Computed values

## Co₂B (space group I4/mcm), biaxial ε∥ = -1.2%, (001) plane
DFT (r2SCAN) results
remark: doubtful
orbital magnetic moment μL of the most magnetic species: 0.035 μ_B
energy difference ΔE with respect to the unstrained lattice: 3.753 meV per atom
mean in-plane normal stress in the tension-positive convention: -6.267 GPa

## CoIr₄Zn (space group P4/mmm), cell parameters taken from CoPt₄Zn
DFT (r2SCAN) results
remark: doubtful
orbital magnetic moment μL of the most magnetic species: 0.083 μ_B